Calculated properties

With r2SCAN+rVV10, we obtain for Tl₃Er₂ScTe₆ (C2/m) an E(VB) − E(VB−1) of 0.91 eV.
With r2SCAN+U, we obtain for TlMnO₃ (C2/c) a largest sphere-integrated spin magnetisation of 3.35 Bohr magnetons and an energy change from the most favourable altermagnetic order to the most favourable competing order of -483 meV per magnetic atom.
Calculations on TaMnFe₄ (F-43m) with r²SCAN yield a B_0 of 172 GPa.
With r²SCAN, we obtain for W₃B₂ (Immm) a density of states at the Fermi energy including spin-orbit interaction of 0.34 per eV per atom and a cohesion energy calculated with SO coupling of 7.23 eV per atom.
With r2SCAN+rVV10, we obtain for AuSb2 (Cmcm) a CIE L* of 94, an a* coordinate in CIELAB color space of 0.00, a colour coordinate b* of 2 and a metric chroma C*_ab of 2.
With HSE06, we obtain for Cs₂Li₃AlO₄ (Ibam) a calculated minimum direct band gap of 5.70 eV and a calculated band gap with SOC of 5.70 eV.
With r²SCAN, we obtain for Y₄ZnSe₃ (I4/mmm) an unscreened plasma energy of the conduction electrons of 2.45 eV, a lowest bare plasma energy over all polarisations of 2.36 eV, a lowest bulk plasmon energy of 12.07 eV, a solar absorptance of an opaque sample of 55 %, a luminous transmittance of a 10 nm thick film of 45 % and a width of the hyperbolic frequency range of 0.00 eV.
Calculations on Sc₄PdZn₂Al (R-3m) with r²SCAN yield a mean net atomic charge of Sc from Bader analysis of 1.46 e, a mean net atomic charge of Pd from Bader analysis of -2.07 e, a mean net atomic charge of Zn from Bader analysis of -1.22 e and a mean net atomic charge of Al from Bader analysis of -1.32 e.